First-principles data

Formula	Space group	Functional	Remark	Highest-frequency Γ mode without LO–TO splitting [cm-1]
Cu2HfS2Se	C2/m	PBEsol	without LO-TO splitting	351
ordered Hg0.8Zn0.2Se0.4Te0.6	R3m	PET-MAD-S 1.6 (machine-learned potential)	without LO-TO splitting	185
NiAlNO	P4/nmm	r2SCAN	without LO-TO splitting	801
Sn2GeS2Se4	C2/m	rVV10	without LO-TO splitting	277
V2RhPd2	I4/mmm	PBEsol	without LO-TO splitting	295
Ag5Cu	Amm2	MEAM (force field)	without LO-TO splitting	173
Pd5Cu4	I4/mmm	PET-OMat-S (machine-learned potential)	without LO-TO splitting	210
V4Mo5	I4/mmm	PBEsol	without LO-TO splitting	303
Ti4MoNi	P4/mmm	EAM (force field)	without LO-TO splitting	280
Ag5Cu4	I4/mmm	MACE-MPA-0 (machine-learned potential)	without LO-TO splitting	211
InMnF3	C2/m	PBEsol	not the ground state; doubtful: it relaxed to a cell whose proportions differ from the given one's by over 8%; without LO-TO splitting	365
LaPbSbO6	P312	SevenNet-l3i5 (machine-learned potential)	without LO-TO splitting	612
Zr3Ta2AlC2	P3m1	PBEsol	without LO-TO splitting	642
CaPtAl2	R3m	PBEsol	without LO-TO splitting	356
Ag2GaAl4	R-3m	SevenNet-0 (machine-learned potential)	without LO-TO splitting	332
SrPdP	P213	PBEsol	without LO-TO splitting	347
Tl2PtCl4Br2	I4/mmm	PBEsol	without LO-TO splitting	336
Zr4AlAs	P4/mcc	PET-OMAD-S (machine-learned potential)	without LO-TO splitting	344
TaW3Mo8	Immm	PBEsol	without LO-TO splitting	273
Sc5PtNi4	P4/mmm	PBEsol	without LO-TO splitting	289
Ag2CuAl2	Imm2	PET-OMat-S (machine-learned potential)	doubtful: it relaxed to a cell whose proportions differ from the given one's by over 8%; without LO-TO splitting	308
Fe5Al6	Immm	PBEsol	without LO-TO splitting	431
ZrS2Br2	C2/m	SevenNet-0+D3(BJ) (machine-learned potential)	without LO-TO splitting	538
Sc3PdAl3Si2	P-62m	PBEsol	without LO-TO splitting	372